Relaxed structures from a DFT study of these cases:
- Zn on In's site with added H near the interface of amorphous HfO2 on amorphous In2O3
- Zn on In's site near the interface of amorphous HfO2 on amorphous In2O3

They can include metastable forms and reference structures, such as a clean host or a free molecule. Learned potentials proposed many of the starting structures, and made any amorphous part.

A periodic cell (Hf40In51O158Zn, charge +2, net moment 1 μB), relaxed in r2SCAN:
250
Lattice="11 0 0 0 11 0 0 0 26.2338" pbc="T T T"
O 10.873 9.464 0.026
Hf 7.708 8.128 0.208
Hf 5.522 5.486 0.301
O 9.512 7.159 0.314
O 5.829 9.474 0.262
O 10.953 4.535 0.461
In 1.813 5.613 0.528
In 9.785 0.184 0.607
O 1.071 0.774 0.552
O 3.84 6.449 0.592
O 7.719 0.852 0.723
O 2.694 3.631 0.984
O 2.701 9.559 1.191
In 0.743 2.787 1.257
In 5.745 0.341 1.388
In 4.362 8.302 1.43
O 3.786 1.235 1.588
O 6.448 7.229 1.658
O 8.625 9.352 1.687
O 9.892 1.935 1.853
In 10.642 8.378 1.912
In 7.936 2.868 2.013
O 5.566 4.604 2.079
O 1.467 7.236 2.113
In 2.127 0.151 2.457
O 6.113 2.02 2.631
In 4.189 3.053 2.684
O 8.27 4.761 2.926
O 1.087 5.089 2.863
O 0.196 10.214 3.085
O 1.384 2.042 3.208
O 5.607 10.177 3.241
In 6.53 5.924 3.403
O 4.241 7.558 3.438
In 7.45 9.172 3.362
In 10.127 5.39 3.561
O 10.031 7.503 3.753
In 10.307 1.448 3.876
In 2.445 6.492 3.892
O 8.272 2.037 4.089
O 3.506 4.512 4.164
O 7.166 7.544 4.519
O 2.663 10.599 4.507
In 6.35 0.975 4.564
O 4.355 2.004 4.639
O 10.47 3.492 4.611
In 1.584 3.654 4.631
In 4.234 9.099 4.894
O 7.88 10.446 4.947
In 0.793 9.635 5.066
O 6.434 4.982 5.351
O 2.252 8.094 5.357
In 8.328 3.591 5.519
O 9.25 5.511 5.647
O 1.328 5.604 5.603
O 10.702 0.524 5.68
In 8.977 7.548 5.667
In 4.798 3.721 5.807
In 3.197 0.902 6.142
O 6.701 2.4 6.215
O 5.08 10.702 6.188
O 1.819 2.584 6.404
O 10.361 8.939 6.486
O 4.641 7.936 6.702
In 8.984 10.607 6.667
In 10.781 5 7.019
In 6.079 6.359 6.993
In 2.666 6.755 7.067
O 4.236 5.229 7.233
O 7.562 7.911 7.181
O 9.631 3.168 7.386
In 0.33 1.63 7.523
O 4.205 2.37 7.453
O 1.883 10.913 7.607
In 6.014 1.428 7.895
In 5.708 9.401 7.918
O 7.413 10.822 8.103
O 1.589 5.051 8.161
O 10.103 6.527 8.29
O 10.133 0.156 8.389
In 2.97 3.622 8.557
O 7.27 5.256 8.555
In 0.383 9.3 8.579
O 1.726 7.714 8.655
O 4.714 0.048 9.046
In 8.279 7.244 9.079
In 8.647 3.544 9.33
O 6.052 7.901 9.293
O 1.489 2.193 9.351
In 2.65 0.38 9.614
O 6.613 2.5 9.592
In 0.683 6.061 9.739
O 9.572 8.917 9.685
O 10.406 4.377 9.976
In 8.667 10.877 9.998
In 6.004 4.67 10.131
O 4.054 4.171 10.2
O 1.343 10.007 10.431
O 9.288 1.877 10.626
In 5.528 0.966 10.874
O 6.684 10.133 10.912
O 3.338 7.314 11.015
In 0.324 2.881 11.094
O 7.972 7.332 11.171
Zn 5.981 8.134 11.176
O 7.727 4.362 11.342
O 3.554 1.183 11.362
O 1.624 4.728 11.523
O 0.435 7.161 11.461
O 5.608 6.138 11.637
In 9.696 8.309 11.818
In 1.932 8.649 11.877
In 3.624 5.346 11.978
O 9.036 10.316 12.047
In 8.282 2.681 12.448
O 6.776 1.193 12.462
In 7.562 6.002 12.741
O 0.913 1.59 12.753
O 10.21 3.698 12.877
In 0.174 5.527 12.947
In 2.984 2.261 13.09
O 4.484 3.674 13.105
O 5.894 8.609 13.075
In 7.194 10.248 13.238
O 0.245 9.061 13.29
O 9.463 6.838 13.427
O 3.181 9.025 13.482
In 10.403 10.954 13.453
O 9.253 1.597 14.026
O 3.885 6.092 14.071
O 7.197 3.46 14.203
O 1.619 3.908 14.199
O 3.654 0.985 14.587
Hf 0.123 2.653 14.605
O 6.577 6.035 14.553
Hf 4.584 8.045 14.646
O 8.822 9.391 14.623
Hf 5.398 4.262 14.826
O 0.74 6.39 14.772
In 2.265 10.387 14.778
O 6.896 0.338 15.13
Hf 10.436 8.007 15.138
O 0.535 0.544 15.16
Hf 2.429 5.501 15.512
Hf 7.951 2.181 15.644
O 9.68 3.627 15.665
O 6.271 8.45 15.734
O 1.219 8.809 15.698
O 3.594 3.844 15.914
O 3.894 9.715 16.028
Hf 4.927 0.592 16.19
O 9.171 6.502 16.241
O 5.905 2.577 16.273
O 3.399 7.165 16.291
Hf 7.135 6.821 16.465
Hf 8.077 10.031 16.478
O 9.16 0.782 16.587
O 0.902 2.47 16.602
O 5.717 5.318 16.716
O 10.009 9.236 16.878
Hf 9.388 4.725 17.302
Hf 0.123 0.779 17.398
O 1.782 5.062 17.38
Hf 2.311 8.507 17.356
O 8.054 3.202 17.502
O 6.261 10.7 17.473
O 3.659 1.139 17.614
Hf 2.584 3.118 17.65
O 7.773 8.339 17.762
O 1.51 10.384 17.87
Hf 6.255 3.958 18.026
O 0.703 7.47 18.124
O 7.651 5.596 18.266
O 4.41 3.414 18.561
O 10.627 4.447 18.785
Hf 9.96 8.59 18.834
O 8.51 10.33 18.808
O 1.508 1.658 18.944
O 10.09 1.541 19.034
Hf 6.583 9.645 19.121
O 3.186 9.013 19.185
Hf 2.931 0.126 19.367
Hf 1.232 5.814 19.366
O 5.835 7.815 19.401
O 2.137 3.873 19.642
O 3.173 6.233 19.609
O 9.064 7.176 19.905
O 4.969 10.695 19.904
Hf 0.244 2.912 20.128
O 6.137 4.446 20.102
Hf 7.147 6.379 20.229
O 10.522 9.88 20.261
Hf 8.955 0.564 20.417
Hf 4.091 3.649 20.528
Hf 4.034 7.656 20.53
O 7.215 1.764 20.588
O 0.511 7.405 20.646
O 3.675 1.677 20.783
O 7.198 10.204 21.053
O 0.294 4.888 21.193
O 1.949 10.711 21.209
O 9.594 2.455 21.338
O 8.441 5.106 21.297
Hf 5.63 0.747 21.524
O 5.482 6.627 21.544
Hf 0.859 9.071 21.747
Hf 7.463 3.455 21.825
Hf 9.913 6.502 21.84
O 1.1 2.438 21.993
O 3.205 4.693 22.006
O 7.815 7.556 22.006
O 2.793 8.03 22.076
O 5.384 2.821 22.153
O 9.333 0.087 22.368
O 10.024 8.49 22.656
O 4.269 10.893 22.731
Hf 2.483 1.026 22.813
Hf 8.056 9.525 22.879
Hf 1.327 4.412 23.019
O 6.481 4.742 23.217
O 0.655 6.422 23.225
Hf 10.249 1.742 23.27
Hf 6.506 6.762 23.393
O 6.797 0.281 23.512
O 8.238 2.749 23.507
Hf 4.463 4.349 23.614
O 6.174 8.791 23.659
O 0.826 0.54 23.804
O 3.017 2.774 23.819
O 9.215 6.244 23.92
O 1.163 8.981 23.852
O 10.789 3.6 24.036
O 4.587 6.379 24.042
Hf 2.637 7.268 24.03
O 2.495 5.184 24.533
Hf 5.039 10.272 24.53
Hf 10.474 7.826 24.7
O 8.593 8.989 24.81
O 3.145 0.373 24.884
O 9.373 1.081 25.008
O 3.535 8.867 24.953
Hf 7.443 1.729 25.075
In 9.397 4.676 25.305
O 6.9 6.529 25.449
O 4.971 3.856 25.525
O 5.491 1.107 25.566
O 1.275 7.318 25.643
Hf 1.792 10.034 25.565
In 3.571 2.199 25.862
O 7.847 3.545 26.166

A periodic cell (Hf40In51O158Zn, charge +2, net moment 1 μB), relaxed in r2SCAN:
250
Lattice="11 0 0 0 11 0 0 0 26.2338" pbc="T T T"
O 10.87 9.465 0.023
Hf 7.706 8.127 0.206
Hf 5.519 5.488 0.303
O 9.51 7.159 0.313
O 5.826 9.476 0.26
O 1.067 0.777 0.55
O 10.947 4.536 0.463
In 1.809 5.614 0.532
In 9.78 0.184 0.608
O 3.836 6.451 0.589
O 7.715 0.852 0.721
O 2.69 3.633 0.983
O 2.697 9.563 1.189
In 0.739 2.788 1.255
In 5.741 0.345 1.385
In 4.357 8.305 1.425
O 3.783 1.24 1.587
O 6.443 7.23 1.653
O 8.624 9.357 1.679
O 9.887 1.938 1.851
In 10.641 8.384 1.912
In 7.932 2.878 2.013
O 5.561 4.61 2.082
O 1.468 7.246 2.111
In 2.124 0.156 2.456
O 6.111 2.026 2.625
In 4.186 3.058 2.684
O 8.263 4.772 2.927
O 1.087 5.1 2.86
O 0.195 10.22 3.085
O 1.381 2.048 3.208
O 5.603 10.185 3.24
In 6.52 5.935 3.408
O 4.242 7.563 3.434
In 7.449 9.183 3.354
In 10.123 5.397 3.554
O 10.026 7.509 3.749
In 10.3 1.457 3.875
In 2.444 6.502 3.891
O 8.268 2.056 4.085
O 3.505 4.52 4.165
O 7.161 7.559 4.512
O 2.665 10.609 4.505
In 6.352 0.986 4.559
O 4.358 2.015 4.638
O 10.47 3.501 4.607
In 1.582 3.663 4.63
In 4.237 9.108 4.891
O 7.89 10.465 4.927
In 0.793 9.647 5.068
O 6.433 5.002 5.362
O 2.248 8.104 5.351
In 8.325 3.607 5.518
O 9.252 5.521 5.643
O 1.328 5.614 5.602
O 10.695 0.532 5.678
In 8.968 7.557 5.662
In 4.803 3.733 5.808
In 3.2 0.911 6.139
O 6.703 2.411 6.213
O 5.08 10.711 6.191
O 1.823 2.595 6.406
O 10.362 8.942 6.485
O 4.631 7.944 6.694
In 8.976 10.604 6.662
In 10.778 5.024 7.018
In 6.072 6.377 7.019
In 2.668 6.767 7.06
O 4.232 5.236 7.24
O 7.564 7.925 7.177
O 4.211 2.375 7.448
O 9.639 3.186 7.388
In 0.327 1.637 7.514
O 1.875 10.915 7.595
In 6.016 1.412 7.879
In 5.693 9.399 7.935
O 7.409 10.815 8.085
O 1.587 5.066 8.158
O 10.083 6.535 8.308
O 10.133 0.162 8.382
In 2.963 3.626 8.54
O 7.278 5.262 8.558
In 0.374 9.299 8.574
O 1.732 7.724 8.656
O 4.7 0.062 9.052
In 8.245 7.277 9.097
O 1.487 2.194 9.343
In 8.675 3.576 9.329
O 6.036 7.899 9.297
In 2.642 0.377 9.604
O 6.61 2.513 9.573
In 0.678 6.077 9.731
O 9.568 8.929 9.695
O 10.436 4.386 9.991
In 8.694 10.911 9.999
In 6.013 4.639 10.114
O 4.057 4.14 10.192
O 1.339 10.006 10.427
O 9.313 1.893 10.622
In 5.476 1.107 10.86
O 6.743 10.388 10.874
In 0.345 2.879 11.095
O 3.442 7.359 11.092
O 7.939 7.353 11.196
Zn 5.804 7.962 11.195
O 7.768 4.338 11.313
O 3.512 1.202 11.37
O 1.644 4.733 11.533
O 0.452 7.167 11.46
O 5.635 5.999 11.692
In 9.694 8.303 11.818
In 1.936 8.653 11.873
In 3.638 5.31 11.986
O 9.034 10.306 12.064
In 8.312 2.67 12.44
O 6.778 1.169 12.451
In 7.601 5.964 12.73
O 0.898 1.58 12.762
O 10.223 3.699 12.881
In 0.194 5.526 12.945
O 5.829 8.634 13.042
In 2.956 2.256 13.121
O 4.481 3.634 13.112
In 7.185 10.204 13.233
O 0.242 9.05 13.297
O 9.484 6.821 13.42
O 3.15 9.017 13.5
In 10.4 10.941 13.464
O 9.254 1.591 14.026
O 3.923 6.071 14.09
O 7.184 3.418 14.171
O 1.623 3.894 14.206
O 3.643 0.973 14.596
Hf 0.115 2.649 14.613
O 6.642 5.995 14.556
O 8.812 9.361 14.627
Hf 4.569 8.056 14.652
Hf 5.404 4.26 14.815
O 0.757 6.384 14.771
In 2.253 10.382 14.796
O 6.892 0.326 15.115
Hf 10.441 7.994 15.141
O 0.526 0.539 15.17
Hf 2.44 5.494 15.52
Hf 7.946 2.173 15.64
O 9.665 3.625 15.659
O 6.268 8.434 15.717
O 1.215 8.8 15.711
O 3.596 3.834 15.916
O 3.896 9.709 16.032
Hf 4.925 0.589 16.189
O 9.189 6.5 16.249
O 5.904 2.573 16.266
O 3.391 7.165 16.294
Hf 7.141 6.812 16.452
Hf 8.074 10.025 16.474
O 9.152 0.778 16.584
O 0.889 2.467 16.609
O 5.712 5.319 16.708
O 10.012 9.248 16.88
Hf 9.386 4.718 17.304
Hf 0.117 0.768 17.401
O 1.782 5.056 17.382
Hf 2.304 8.497 17.369
O 8.046 3.197 17.499
O 6.259 10.691 17.465
O 3.657 1.137 17.614
Hf 2.581 3.11 17.651
O 7.774 8.336 17.755
O 1.515 10.381 17.869
Hf 6.249 3.958 18.019
O 0.696 7.465 18.13
O 7.649 5.592 18.259
O 4.407 3.41 18.561
O 10.625 4.44 18.786
Hf 9.949 8.587 18.828
O 8.503 10.328 18.808
O 1.504 1.651 18.945
O 10.085 1.537 19.034
Hf 6.578 9.643 19.118
O 3.185 9.011 19.193
Hf 2.929 0.123 19.369
Hf 1.227 5.807 19.371
O 5.834 7.813 19.403
O 2.135 3.867 19.643
O 3.168 6.232 19.605
O 9.063 7.169 19.903
O 4.97 10.699 19.898
Hf 0.242 2.906 20.13
O 6.136 4.443 20.096
Hf 7.146 6.375 20.226
O 10.52 9.873 20.256
Hf 8.951 0.56 20.417
Hf 4.09 3.645 20.529
Hf 4.032 7.649 20.533
O 7.213 1.762 20.589
O 0.512 7.396 20.653
O 3.671 1.674 20.785
O 7.194 10.201 21.052
O 0.292 4.882 21.194
O 1.945 10.708 21.21
O 9.592 2.451 21.338
O 8.438 5.103 21.296
Hf 5.628 0.745 21.524
O 5.481 6.619 21.543
Hf 0.856 9.066 21.745
Hf 7.461 3.452 21.825
Hf 9.911 6.498 21.841
O 1.097 2.433 21.994
O 3.203 4.692 22.004
O 7.812 7.554 22.003
O 2.792 8.025 22.077
O 5.382 2.819 22.152
O 9.332 0.082 22.367
O 10.021 8.486 22.654
O 4.266 10.888 22.728
Hf 2.482 1.023 22.813
Hf 8.053 9.521 22.878
Hf 1.326 4.408 23.021
O 6.479 4.738 23.218
O 0.65 6.416 23.228
Hf 10.248 1.739 23.271
Hf 6.507 6.759 23.392
O 6.794 0.279 23.51
O 8.237 2.747 23.507
Hf 4.461 4.35 23.615
O 6.171 8.788 23.657
O 0.825 0.537 23.807
O 3.013 2.774 23.818
O 9.209 6.242 23.918
O 1.161 8.978 23.85
O 10.788 3.596 24.037
O 4.585 6.379 24.04
Hf 2.634 7.266 24.032
O 2.494 5.183 24.532
Hf 5.037 10.271 24.529
Hf 10.471 7.825 24.7
O 8.59 8.987 24.807
O 3.144 0.374 24.882
O 9.37 1.078 25.006
O 3.531 8.867 24.953
Hf 7.44 1.729 25.075
In 9.395 4.675 25.303
O 6.899 6.527 25.447
O 4.968 3.857 25.526
O 5.487 1.108 25.563
O 1.271 7.316 25.643
Hf 1.787 10.037 25.561
In 3.568 2.2 25.861
O 7.844 3.546 26.164

A periodic cell (Hf40In51O158Zn, charge +3), relaxed in r2SCAN:
250
Lattice="11 0 0 0 11 0 0 0 26.2338" pbc="T T T"
O 7.791 3.678 0.004
O 10.867 9.509 0.001
Hf 7.712 8.119 0.237
Hf 5.739 5.399 0.345
O 9.541 7.155 0.266
O 5.809 9.411 0.318
O 10.979 4.579 0.453
In 1.855 5.641 0.508
O 3.996 6.328 0.49
O 1.038 0.862 0.568
In 9.796 0.238 0.658
O 7.711 0.9 0.752
O 2.72 3.661 0.998
O 2.731 9.738 1.093
In 4.125 8.238 1.24
In 5.725 0.313 1.421
In 0.754 2.898 1.4
O 3.793 1.278 1.614
O 6.686 7 1.6
O 8.68 9.37 1.657
In 10.802 8.312 1.849
O 9.89 2 1.924
O 1.65 7.266 1.976
In 7.914 2.889 2.086
O 5.667 4.535 2.139
In 2.122 0.184 2.462
O 6.125 1.976 2.68
In 4.232 3.059 2.713
O 1.063 4.804 2.92
O 0.241 10.161 3.049
O 8.262 4.69 3.242
O 1.366 1.981 3.302
O 4.358 7.493 3.268
In 7.537 9.262 3.336
O 5.665 10.219 3.321
In 6.438 5.993 3.461
In 10.201 5.353 3.63
In 2.447 6.428 3.695
O 10.112 7.46 3.708
In 10.303 1.477 3.954
O 8.277 2.005 4.14
O 3.564 4.544 4.169
O 7.178 7.635 4.468
O 2.731 10.589 4.513
In 6.388 0.988 4.627
In 1.637 3.632 4.648
O 4.384 2.041 4.685
In 4.299 9.068 4.725
O 10.474 3.477 4.83
In 0.836 9.578 4.999
O 7.936 10.431 5.007
O 2.306 8.042 5.136
In 8.295 3.708 5.429
O 6.428 5.095 5.435
O 1.355 5.595 5.604
In 8.974 7.584 5.556
O 10.755 0.464 5.696
In 4.849 3.749 5.843
O 9.309 5.582 5.818
In 3.266 0.893 6.139
O 5.186 10.767 6.223
O 6.744 2.476 6.261
O 1.911 2.62 6.45
O 4.663 7.963 6.531
O 10.431 8.872 6.475
In 9.032 10.524 6.71
In 2.716 6.764 6.853
In 10.879 4.941 7.025
In 6.053 6.42 7.13
O 7.69 7.959 7.177
O 4.206 5.235 7.253
In 0.368 1.662 7.465
O 4.264 2.344 7.498
O 9.747 3.175 7.508
O 1.953 10.945 7.611
In 5.727 9.409 7.815
In 6.084 1.448 7.949
O 1.569 5.01 8.25
O 7.494 10.83 8.257
O 10.238 0.162 8.357
O 1.675 7.711 8.353
In 3.005 3.612 8.516
In 0.462 9.339 8.511
O 7.262 5.301 8.617
O 10.1 6.079 8.808
O 5.927 7.759 9.037
O 4.773 0.005 9.072
In 8.216 7.278 9.114
In 8.617 3.607 9.264
O 1.466 2.217 9.355
In 2.663 0.407 9.588
O 6.735 2.575 9.558
O 9.61 8.908 9.593
In 8.895 0.021 9.95
O 10.086 5.03 9.884
In 1.358 6.238 9.876
O 4.012 4.205 10.205
In 5.993 4.584 10.179
O 1.393 9.971 10.377
O 9.47 2.048 10.568
Zn 5.627 7.941 10.942
In 5.432 0.636 10.985
O 3.042 7.118 10.977
In 0.412 2.84 11.117
O 7.848 7.479 11.164
O 3.507 1.226 11.343
O 7.735 4.416 11.389
O 0.356 7.148 11.439
O 1.542 4.651 11.479
O 5.862 9.702 11.618
O 5.581 6.121 11.661
In 9.667 8.313 11.731
In 1.916 8.617 11.86
O 8.993 10.328 11.926
In 3.609 5.365 12
O 6.949 1.154 12.188
In 8.277 2.72 12.422
In 7.485 6.09 12.705
O 0.922 1.542 12.787
O 10.224 3.683 12.806
In 0.077 5.557 12.874
In 2.979 2.26 13.096
O 4.447 3.704 13.134
O 0.24 9.07 13.249
In 7.173 10.287 13.181
O 9.393 6.882 13.4
O 3.175 9.047 13.46
In 10.317 10.898 13.489
O 6.143 8.482 13.899
O 9.243 1.589 13.993
O 3.711 6.149 14.063
O 7.15 3.334 14.205
O 1.611 3.871 14.173
O 3.663 0.938 14.556
Hf 0.114 2.619 14.588
O 6.55 5.908 14.556
O 8.87 9.462 14.573
O 0.675 6.346 14.74
Hf 4.272 8.006 14.746
In 2.204 10.417 14.752
Hf 5.401 4.167 14.859
O 6.892 0.307 15.081
Hf 10.403 7.966 15.116
O 0.492 0.534 15.184
O 6.343 8.44 15.38
Hf 2.345 5.417 15.502
Hf 7.943 2.126 15.637
O 9.655 3.567 15.645
O 1.181 8.824 15.688
O 3.563 3.809 15.919
O 3.822 9.667 16.067
Hf 4.899 0.606 16.204
O 9.114 6.39 16.182
O 5.871 2.52 16.28
Hf 7.135 6.689 16.42
O 3.32 7.105 16.357
Hf 8.078 10.007 16.462
O 9.176 0.728 16.596
O 0.905 2.486 16.583
O 5.683 5.247 16.734
O 9.832 8.936 16.895
Hf 9.375 4.664 17.295
Hf 0.106 0.842 17.435
O 1.731 5.019 17.375
Hf 2.272 8.533 17.382
O 6.28 10.799 17.449
O 8.031 3.153 17.492
O 7.258 8.365 17.489
O 3.556 1.078 17.581
Hf 2.571 3.106 17.677
O 1.279 10.3 18
Hf 6.252 3.912 18.066
O 0.74 7.417 18.082
O 7.646 5.573 18.232
O 4.411 3.329 18.573
O 10.605 4.437 18.785
O 8.527 10.184 18.78
Hf 10.156 8.621 18.945
O 10.04 1.567 19.037
O 1.479 1.67 18.952
Hf 6.543 9.678 19.095
O 3.188 9.059 19.163
Hf 2.904 0.144 19.425
Hf 1.227 5.798 19.352
O 5.814 7.879 19.465
O 2.135 3.88 19.64
O 3.15 6.269 19.565
O 8.978 7.311 19.798
O 4.96 10.756 19.888
O 6.118 4.464 20.085
Hf 0.211 2.93 20.156
Hf 7.126 6.415 20.221
Hf 8.933 0.55 20.432
O 10.513 9.992 20.362
Hf 4.094 3.652 20.546
O 0.425 7.505 20.548
Hf 4.014 7.667 20.526
O 7.203 1.802 20.582
O 3.638 1.689 20.81
O 7.197 10.244 21.03
O 0.282 4.93 21.162
O 8.446 5.14 21.242
O 1.94 10.741 21.232
O 9.571 2.47 21.352
Hf 5.635 0.773 21.544
O 5.451 6.614 21.495
Hf 7.46 3.492 21.834
Hf 9.886 6.543 21.844
Hf 0.855 9.111 21.786
O 1.082 2.475 21.996
O 3.189 4.71 21.979
O 7.798 7.562 21.991
O 2.757 8.084 22.036
O 5.376 2.842 22.144
O 9.279 0.143 22.402
O 9.999 8.527 22.642
O 4.258 10.915 22.733
Hf 2.485 1.083 22.829
Hf 8.035 9.558 22.896
Hf 1.317 4.451 23.007
O 0.694 6.496 23.119
O 6.457 4.795 23.176
Hf 10.22 1.79 23.307
Hf 6.435 6.819 23.364
O 6.775 0.334 23.524
O 8.205 2.801 23.536
Hf 4.439 4.404 23.624
O 6.136 8.851 23.605
O 0.813 0.596 23.828
O 2.999 2.829 23.817
O 1.152 9.047 23.844
O 9.284 6.26 23.886
O 4.519 6.451 23.915
O 10.763 3.663 24.013
Hf 2.604 7.313 24.003
O 2.486 5.222 24.51
Hf 5.02 10.303 24.541
Hf 10.461 7.879 24.692
O 8.569 9 24.794
O 3.148 0.449 24.854
O 3.509 8.901 24.971
O 9.348 1.154 25.051
Hf 7.413 1.788 25.119
In 9.416 4.752 25.347
O 6.904 6.571 25.358
O 5.03 3.84 25.486
Hf 1.744 10.164 25.54
O 5.488 1.087 25.611
O 1.25 7.314 25.586
In 3.572 2.245 25.885

A periodic cell (Hf40In51O158Zn, charge +3), relaxed in r2SCAN:
250
Lattice="11 0 0 0 11 0 0 0 26.2338" pbc="T T T"
O 10.876 9.488 0.012
Hf 7.707 8.137 0.227
Hf 5.554 5.497 0.313
O 9.512 7.164 0.293
O 5.83 9.481 0.263
O 10.948 4.561 0.468
O 3.855 6.45 0.544
In 9.795 0.211 0.63
O 1.069 0.82 0.55
In 1.803 5.646 0.574
O 7.724 0.869 0.733
O 2.704 3.662 0.987
O 2.735 9.643 1.151
In 0.752 2.842 1.313
In 5.745 0.355 1.397
In 4.325 8.304 1.381
O 3.797 1.276 1.597
O 6.465 7.202 1.633
O 8.655 9.363 1.678
O 9.895 1.969 1.875
In 10.704 8.372 1.898
In 7.936 2.896 2.029
O 5.589 4.614 2.089
O 1.493 7.256 2.068
In 2.137 0.177 2.457
O 6.13 2.028 2.646
In 4.216 3.077 2.698
O 1.073 4.929 2.9
O 8.26 4.769 2.987
O 0.212 10.225 3.065
O 1.383 2.026 3.235
O 5.636 10.21 3.259
In 6.502 5.957 3.431
O 4.262 7.548 3.381
In 7.487 9.226 3.354
In 10.141 5.386 3.557
O 10.058 7.502 3.737
In 2.418 6.502 3.806
In 10.307 1.472 3.895
O 8.279 2.066 4.11
O 3.545 4.535 4.168
O 7.172 7.594 4.49
O 2.702 10.616 4.496
In 6.377 0.998 4.594
In 1.617 3.661 4.619
O 4.397 2.028 4.661
O 10.481 3.495 4.693
In 4.258 9.096 4.832
In 0.816 9.646 5.032
O 7.912 10.469 4.972
O 2.263 8.104 5.287
O 6.452 5.03 5.406
In 8.32 3.637 5.529
O 1.365 5.632 5.58
O 9.264 5.552 5.65
In 8.975 7.582 5.621
O 10.725 0.524 5.675
In 4.837 3.733 5.833
In 3.26 0.905 6.132
O 5.13 10.693 6.182
O 6.735 2.4 6.262
O 1.905 2.614 6.391
O 10.396 8.94 6.474
O 4.642 7.926 6.617
In 9.002 10.593 6.691
In 10.821 5.042 6.963
In 2.7 6.76 6.984
In 6.074 6.393 7.105
O 7.611 8.013 7.159
O 4.234 5.216 7.254
O 9.707 3.222 7.401
In 0.369 1.696 7.454
O 4.249 2.338 7.503
O 1.931 10.936 7.574
In 5.755 9.399 7.828
In 6.079 1.472 8.008
O 1.589 5.048 8.146
O 7.472 10.832 8.247
O 10.219 0.203 8.332
O 10.122 6.506 8.329
In 3.009 3.651 8.533
In 0.438 9.326 8.504
O 7.328 5.318 8.576
O 1.723 7.708 8.559
O 4.769 0.003 9.078
In 8.271 7.303 9.076
O 5.986 7.774 9.104
O 1.489 2.241 9.321
In 8.724 3.635 9.297
O 6.824 2.639 9.515
In 2.643 0.435 9.554
O 9.627 8.969 9.63
In 0.761 6.09 9.725
In 8.891 0.006 9.961
O 10.415 4.488 10.088
In 6.058 4.582 10.131
O 4.072 4.218 10.183
O 1.368 10.02 10.362
O 9.425 1.944 10.626
Zn 5.333 7.899 10.915
In 5.362 0.525 11.05
In 0.366 2.896 11.096
O 3.427 7.368 11.109
O 8.016 7.377 11.135
O 3.469 1.199 11.351
O 7.772 4.406 11.389
O 0.476 7.154 11.455
O 1.643 4.702 11.553
O 5.65 6.081 11.631
O 5.877 9.604 11.608
In 9.742 8.314 11.754
In 1.971 8.659 11.796
In 3.624 5.387 11.948
O 8.982 10.292 11.96
O 6.91 1.104 12.181
In 8.272 2.675 12.41
In 7.561 6.09 12.691
O 0.904 1.576 12.775
O 10.213 3.694 12.902
In 0.153 5.533 12.92
In 2.957 2.289 13.088
O 4.445 3.71 13.118
O 0.287 9.092 13.237
In 7.196 10.248 13.187
O 9.473 6.881 13.422
O 3.177 9.079 13.465
In 10.344 10.913 13.458
O 6.154 8.442 13.881
O 9.232 1.566 14.001
O 3.757 6.144 14.067
O 7.139 3.277 14.187
O 1.612 3.876 14.214
O 6.633 5.865 14.534
O 3.664 0.958 14.552
Hf 0.1 2.627 14.591
O 8.887 9.432 14.596
Hf 4.266 8.019 14.734
In 2.206 10.432 14.746
Hf 5.418 4.159 14.826
O 0.723 6.359 14.779
O 6.897 0.279 15.083
Hf 10.428 7.963 15.131
O 0.493 0.541 15.183
O 6.331 8.407 15.364
Hf 2.387 5.416 15.516
Hf 7.944 2.11 15.646
O 9.637 3.544 15.675
O 1.193 8.841 15.702
O 3.585 3.793 15.921
O 3.831 9.677 16.073
Hf 4.905 0.603 16.196
O 9.142 6.379 16.203
O 5.881 2.515 16.281
Hf 7.154 6.676 16.402
O 3.34 7.116 16.359
Hf 8.093 9.994 16.467
O 9.181 0.714 16.608
O 0.903 2.488 16.602
O 5.696 5.249 16.705
O 9.848 8.925 16.92
Hf 9.374 4.65 17.316
Hf 0.117 0.831 17.428
O 1.774 5.019 17.395
Hf 2.292 8.539 17.385
O 6.289 10.793 17.45
O 8.025 3.14 17.516
O 7.252 8.351 17.484
O 3.567 1.071 17.583
Hf 2.583 3.091 17.673
Hf 6.247 3.916 18.05
O 1.303 10.299 18.013
O 0.771 7.415 18.107
O 7.642 5.57 18.234
O 4.418 3.323 18.578
O 10.625 4.433 18.794
O 8.532 10.16 18.791
O 10.053 1.551 19.033
O 1.491 1.656 18.959
Hf 10.176 8.602 18.957
Hf 6.544 9.661 19.086
O 3.199 9.031 19.186
Hf 2.912 0.129 19.423
Hf 1.254 5.787 19.361
O 5.825 7.861 19.496
O 2.144 3.862 19.65
O 3.183 6.23 19.614
O 9.003 7.28 19.809
O 4.966 10.747 19.88
O 6.124 4.461 20.086
Hf 0.226 2.916 20.151
Hf 7.133 6.401 20.228
Hf 8.941 0.532 20.42
O 10.527 9.973 20.374
Hf 4.097 3.65 20.543
O 7.213 1.782 20.578
O 0.446 7.492 20.578
Hf 4.028 7.647 20.562
O 3.646 1.68 20.811
O 7.196 10.223 21.026
O 0.299 4.924 21.176
O 1.96 10.713 21.237
O 9.585 2.454 21.339
O 8.455 5.126 21.253
Hf 5.638 0.76 21.531
O 5.467 6.598 21.549
Hf 7.473 3.469 21.821
Hf 9.894 6.533 21.845
Hf 0.867 9.098 21.811
O 1.093 2.46 22
O 3.201 4.702 21.997
O 7.814 7.552 21.99
O 5.386 2.834 22.14
O 2.767 8.038 22.081
O 9.281 0.125 22.389
O 10.007 8.515 22.663
O 4.266 10.903 22.726
Hf 2.498 1.062 22.826
Hf 8.033 9.545 22.884
Hf 1.325 4.437 23.018
O 6.487 4.758 23.201
O 0.659 6.465 23.174
Hf 10.24 1.762 23.283
Hf 6.502 6.777 23.396
O 6.781 0.296 23.506
O 8.229 2.76 23.505
Hf 4.462 4.381 23.616
O 6.152 8.809 23.623
O 0.826 0.549 23.799
O 3.017 2.807 23.821
O 9.226 6.256 23.897
O 1.157 9.002 23.875
O 10.776 3.632 24.024
O 4.582 6.407 24.025
Hf 2.632 7.285 24.052
O 2.491 5.207 24.517
Hf 5.037 10.293 24.533
Hf 10.455 7.858 24.707
O 8.566 8.999 24.804
O 3.154 0.42 24.87
O 9.375 1.108 25.022
O 3.522 8.897 24.959
Hf 7.444 1.758 25.094
In 9.402 4.712 25.319
O 6.912 6.542 25.429
O 4.989 3.874 25.514
O 5.497 1.119 25.574
O 1.242 7.291 25.621
Hf 1.783 10.105 25.56
In 3.578 2.237 25.874
O 7.846 3.575 26.174
